compound & case & method & remark & result \\
\hline
nitrogen dangling bond with two Ga neighbours and one Al neighbour plus an added H atom, near the interface of Si$_3$N$_4$ grown on the polar faces of Al$_{0.25}$Ga$_{0.75}$N & 1.0 Å into the Al0.25Ga0.75N from interface 2, the N face, (000-1), of Al0.25Ga0.75N against Si3N4 & r2SCAN & one site in one model; this method missed its lab check & N–H bond length in charge state 0 1.010 angstrom; harmonic N-H stretching-mode wavenumber (q = 0) 3544 cm^-1; anharmonic ν(N-H), q = 0 3389 cm^-1; harmonic N–D stretching frequency, charge state 0 2590 cm^-1; N-D stretch frequency including anharmonicity, defect charge 0 2506 cm^-1 \\
V_O+NH defect near the interface of orthorhombic-phase HfO$_2$(100) on amorphous SiO$_2$ & 0.7 Å into the orthorhombic HfO2 from interface 1 & r2SCAN & one site in one model; this method missed its lab check & N–H bond length in charge state 0 1.018 angstrom; harmonic N-H stretching-mode wavenumber (q = 0) 3442 cm^-1; anharmonic ν(N-H), q = 0 3285 cm^-1; harmonic N–D stretching frequency, charge state 0 2515 cm^-1; N-D stretch frequency including anharmonicity, defect charge 0 2431 cm^-1 \\
N vacancy with 2 H atoms added near the interface between Al$_2$O$_3$ and GaN(0001) & 0.9 Å into the GaN from interface 2, the N face, (000-1), of GaN against Al2O3 & r2SCAN & one site in one model; this method missed its lab check & N–H bond length in charge state +3 1.014 angstrom; harmonic N-H stretching-mode wavenumber (q = +3) 3473 cm^-1; anharmonic ν(N-H), q = +3 3308 cm^-1; harmonic N–D stretching frequency, charge state +3 2538 cm^-1; N-D stretch frequency including anharmonicity, defect charge +3 2449 cm^-1 \\